compound; case; method; remark; result
Ta(110) (clean surface); ordered monolayer of the carboxylic acid C7H5F9O2 (R-COOH → RCOO* + ½ H2, R = 1H,1H,2H,2H-perfluorohexyl), 3.72 molecules/nm², 2 per cell; r2SCAN+rVV10 on rev-vdW-DF2 geometries; "not checked against measurements; a carboxylate has bent over, and binds through its carbon too"; energy change per molecule on reaction of the gas with the uncoated surface (negative if energy is released) -4.34 eV
bare Ir(111); ordered monolayer of the amine C10H6F17N (R-NH2 → RNH2*, R = 1H,1H,2H,2H-perfluorodecyl), 3.14 molecules per nm², 2 per cell; BEEF-vdW on rev-vdW-DF2 geometries; "not checked against measurements; a thicker slab probably binds a little more strongly"; energy change per molecule on reaction of the gas with the uncoated surface (negative if energy is released) -1.65 eV
bare rutile TiO2(110); ordered monolayer of the thiol C11H24S (R-SH → RS* + H*, R = undecyl, H* on a surface anion), 3.49 molecules/nm², 2 per cell; r2SCAN+rVV10 on rev-vdW-DF2 geometries; "not checked against measurements; sensitive to the slab's thickness; protons moved, so the layer isn't quite the equation's product"; energy change per molecule on reaction of the gas with the uncoated surface (negative if energy is released) -1.80 eV
pristine m-WO3(001); ordered monolayer of the carboxylic acid C7HF5O2 (R-COOH → RCOO* + H*, R = pentafluorophenyl, H* on a surface anion), 1.84 molecules/nm², 1 per cell; BEEF-vdW on rev-vdW-DF2 geometries; "not checked against measurements; protons moved, so the layer isn't quite the equation's product"; energy change per molecule on reaction of the gas with the uncoated surface (negative if energy is released) -1.04 eV
bare WC(0001), ending in W; ordered monolayer of the amine C4H11N (R-NH2 → RNH2*, R = butyl), 4.55 molecules/nm², 1 per cell; rev-vdW-DF2; not checked against measurements; "energy change per molecule on reaction of the gas with the uncoated surface (negative if energy is released) -1.40 eV; SAM formation energy per area vs the unfunctionalized surface and gas-phase precursor (favorable when negative) -6.4 eV/nm²; Φ_bare 5.12 eV"
clean AlN(10-10) surface; ordered monolayer of the carboxylic acid C5H10O2 (R-COOH → RCOO* + H*, R = butyl, H* on a surface anion), 4.32 molecules/nm², 2 per cell; optB88-vdW on rev-vdW-DF2 geometries; not checked against measurements; energy change per molecule on reaction of the gas with the uncoated surface (negative if energy is released) -4.48 eV
pristine tetragonal W2N (001), isostructural with β-Mo2N; ordered monolayer of the thiol C12H26S (R-SH → RS* + ½ H2, R = dodecyl), 5.46 molecules/nm², 1 per cell; BEEF-vdW on rev-vdW-DF2 geometries; "not checked against measurements; the uncoated surface has a lower, rebuilt form"; energy change per molecule on reaction of the gas with the uncoated surface (negative if energy is released) -2.52 eV
clean TiN(100) surface; ordered monolayer of the sulfonic acid C6H6O3S (R-SO3H → RSO3* + ½ H2, R = phenyl), 3.2 molecules/nm², 2 per cell; r2SCAN+rVV10 on rev-vdW-DF2 geometries; not checked against measurements; "energy change per molecule on reaction of the gas with the uncoated surface (negative if energy is released) -3.34 eV; Φ_bare 2.79 eV"
Pt(111) (clean surface); ordered monolayer of the phosphonic acid C12H27O3P (R-PO(OH)2 → RPO3H* + ½ H2, R = dodecyl), 3.75 molecules/nm², 1 per cell; optB88-vdW on rev-vdW-DF2 geometries; not checked against measurements; energy change per molecule on reaction of the gas with the uncoated surface (negative if energy is released) -2.28 eV
clean RuAl(110) surface; ordered monolayer of the phosphonic acid C2H7O3P (R-PO(OH)2 → RPO3H* + ½ H2, R = ethyl), 3.99 molecules/nm², 1 per cell; BEEF-vdW on rev-vdW-DF2 geometries; "not checked against measurements; r2SCAN+rVV10's magnetism here may be an artefact"; "energy change per molecule on reaction of the gas with the uncoated surface (negative if energy is released) -1.57 eV; Φ_bare 4.90 eV"
clean GaN(10-10) surface; ordered monolayer of the alcohol C18H38O (R-OH → RO* + H*, R = octadecyl, H* on a surface anion), 2.43 molecules/nm², 2 per cell; optB88-vdW on rev-vdW-DF2 geometries; not checked against measurements; energy change per molecule on reaction of the gas with the uncoated surface (negative if energy is released) -4.43 eV
Ni(111) (clean surface); ordered monolayer of the alkyne C20H38 (R-C≡CH → RCC* + ½ H2, R = octadecyl), 3.85 molecules/nm², 1 per cell; optB88-vdW on rev-vdW-DF2 geometries; not checked against measurements; energy change per molecule on reaction of the gas with the uncoated surface (negative if energy is released) -3.81 eV
Au(111) (clean surface); ordered monolayer of the sulfonic acid C12H26O3S (R-SO3H → RSO3* + ½ H2, R = dodecyl), 4.58 molecules/nm², 1 per cell; optB88-vdW on rev-vdW-DF2 geometries; "not checked against measurements; without the herringbone reconstruction"; energy change per molecule on reaction of the gas with the uncoated surface (negative if energy is released) -1.60 eV
bare Ru(0001); ordered monolayer of the phosphonic acid C6H2F5O3P (R-PO(OH)2 → RPO3H* + ½ H2, R = pentafluorophenyl), 3.97 molecules per nm², 2 per cell; optB88-vdW on rev-vdW-DF2 geometries; not checked against measurements; energy change per molecule on reaction of the gas with the uncoated surface (negative if energy is released) -2.84 eV
bare Al(111); ordered monolayer of the alkyne C14H26 (R-C≡CH → RCC* + ½ H2, R = dodecyl), 4.84 molecules per nm², 1 per cell; BEEF-vdW on rev-vdW-DF2 geometries; "not checked against measurements; a thicker slab binds a little more weakly"; energy change per molecule on reaction of the gas with the uncoated surface (negative if energy is released) -0.97 eV
clean NiAl(110) surface; ordered monolayer of the phosphonic acid C12H27O3P (R-PO(OH)2 → RPO3* + H2, R = dodecyl), 4.33 molecules/nm², 1 per cell; r2SCAN+rVV10 on rev-vdW-DF2 geometries; not checked against measurements; "energy change per molecule on reaction of the gas with the uncoated surface (negative if energy is released) -3.13 eV; Φ_bare 4.90 eV"
Nb(110) (clean surface); ordered monolayer of the thiol C6H6S (R-SH → RS* + ½ H2, R = phenyl), 5.21 molecules/nm², 2 per cell; r2SCAN+rVV10 on rev-vdW-DF2 geometries; not checked against measurements; "energy change per molecule on reaction of the gas with the uncoated surface (negative if energy is released) -3.10 eV; Φ_bare 4.68 eV"
bare Co(0001); ordered monolayer of the carboxylic acid C12H22O2 (R-COOH → RCOO* + ½ H2, R = undec-10-enyl), 4.76 molecules per nm², 1 per cell; r2SCAN+rVV10 on rev-vdW-DF2 geometries; not checked against measurements; "energy change per molecule on reaction of the gas with the uncoated surface (negative if energy is released) -1.93 eV; Φ_bare 5.12 eV"
bare rutile SnO2(110); ordered monolayer of the sulfonic acid C18H38O3S (R-SO3H → RSO3* + H*, R = octadecyl, H* on a surface anion), 3.11 molecules/nm², 2 per cell; r2SCAN+rVV10 on rev-vdW-DF2 geometries; "not checked against measurements; sensitive to the slab's thickness"; energy change per molecule on reaction of the gas with the uncoated surface (negative if energy is released) -4.47 eV
bare wurtzite ZnO(10-10); ordered monolayer of the sulfonic acid C4H10O3S (R-SO3H → RSO3* + H*, R = butyl, H* on a surface anion), 3.98 molecules/nm², 2 per cell; optB88-vdW on rev-vdW-DF2 geometries; not checked against measurements; energy change per molecule on reaction of the gas with the uncoated surface (negative if energy is released) -3.05 eV
theta-TaN(0001) terminated by Ta; ordered monolayer of the carboxylic acid C5H10O2 (R-COOH → RCOO* + ½ H2, R = butyl), 5.38 molecules/nm², 2 per cell; rev-vdW-DF2; "not checked against measurements; the uncoated surface has a lower, rebuilt form; a carboxylate has bent over, and binds through its carbon too"; "energy change per molecule on reaction of the gas with the uncoated surface (negative if energy is released) -3.03 eV; SAM formation energy per area vs the unfunctionalized surface and gas-phase precursor (favorable when negative) -16.3 eV/nm²"
Ag(111) (clean surface); ordered monolayer of the phosphonic acid C4H11O3P (R-PO(OH)2 → RPO3* + H2, R = butyl), 3.47 molecules/nm², 1 per cell; optB88-vdW on rev-vdW-DF2 geometries; not checked against measurements; energy change per molecule on reaction of the gas with the uncoated surface (negative if energy is released) -0.49 eV
bare RuO2(110); ordered monolayer of the alcohol C4H10O (R-OH → RO* + H*, R = butyl, H* on a surface anion), 2.55 molecules per nm², 1 per cell; r2SCAN+rVV10 on rev-vdW-DF2 geometries; "not checked against measurements; r2SCAN+rVV10's magnetism here may be an artefact; without spin, though the layer may be magnetic"; energy change per molecule on reaction of the gas with the uncoated surface (negative if energy is released) -2.38 eV
bare Cu(100); ordered monolayer of the alcohol C10H5F17O (R-OH → RO* + ½ H2, R = 1H,1H,2H,2H-perfluorodecyl), 2.25 molecules per nm², 1 per cell; BEEF-vdW on rev-vdW-DF2 geometries; not checked against measurements; "energy change per molecule on reaction of the gas with the uncoated surface (negative if energy is released) -0.91 eV; Φ_bare 4.73 eV"
Rh(111) (clean surface); ordered monolayer of C6H6O (R-OH → RO* + ½ H2, R = phenyl), 4.02 molecules/nm², 2 per cell; r2SCAN+rVV10 on rev-vdW-DF2 geometries; "not checked against measurements; a ring has leant over, and binds through its carbons"; energy change per molecule on reaction of the gas with the uncoated surface (negative if energy is released) -1.44 eV
pristine m-HfO2(001); ordered monolayer of the carboxylic acid C7H5F9O2 (R-COOH → RCOO* + H*, R = 1H,1H,2H,2H-perfluorohexyl, H* on a surface anion), 3.79 molecules/nm², 1 per cell; rev-vdW-DF2; "not checked against measurements; the surface may rebuild to a lower form; includes a rearrangement of the surface"; "energy change per molecule on reaction of the gas with the uncoated surface (negative if energy is released) -2.80 eV; SAM formation energy per area vs the unfunctionalized surface and gas-phase precursor (favorable when negative) -10.6 eV/nm²"
bare monoclinic ZrO2(001); ordered monolayer of the alcohol C8H18O (R-OH → RO* + H*, R = octyl, H* on a surface anion), 2.48 molecules per nm², 2 per cell; BEEF-vdW on rev-vdW-DF2 geometries; "not checked against measurements; the surface may rebuild to a lower form"; energy change per molecule on reaction of the gas with the uncoated surface (negative if energy is released) -1.94 eV
Ge(111) surface whose outermost atoms are each bonded to one terminal H; ordered monolayer of the alkyne C20H38 (Ge-H* + R-C≡CH → Ge-CH=CHR*, R = octadecyl), 4.81 molecules/nm², 2 per cell; optB88-vdW on rev-vdW-DF2 geometries; not checked against measurements; energy change per molecule on reaction of the gas with the uncoated surface (negative if energy is released) -4.12 eV
pristine (0001) face of the α polymorph of Al2O3; ordered monolayer of the carboxylic acid C7H5F9O2 (R-COOH → RCOO* + H*, R = 1H,1H,2H,2H-perfluorohexyl, H* on a surface anion), 2.56 molecules/nm², 1 per cell; rev-vdW-DF2; "not checked against measurements; includes a rearrangement of the surface"; "energy change per molecule on reaction of the gas with the uncoated surface (negative if energy is released) -2.65 eV; SAM formation energy per area vs the unfunctionalized surface and gas-phase precursor (favorable when negative) -6.8 eV/nm²"
bare Ga2O3(010) in its β phase; ordered monolayer of the sulfonic acid C6H6O3S (R-SO3H → RSO3* + H*, R = phenyl, H* on a surface anion), 1.46 molecules/nm², 1 per cell; r2SCAN+rVV10 on rev-vdW-DF2 geometries; "not checked against measurements; the uncoated surface has a lower, rebuilt form"; energy change per molecule on reaction of the gas with the uncoated surface (negative if energy is released) -4.14 eV
bare tetragonal SrTiO3(001), SrO-ended; ordered monolayer of the phosphonic acid C12H27O3P (R-PO(OH)2 → RPO3H* + H*, R = dodecyl, H* on a surface anion), 2.2 molecules/nm², 2 per cell; BEEF-vdW on rev-vdW-DF2 geometries; "not checked against measurements; protons moved, so the layer isn't quite the equation's product; includes a rearrangement of the surface"; energy change per molecule on reaction of the gas with the uncoated surface (negative if energy is released) -3.94 eV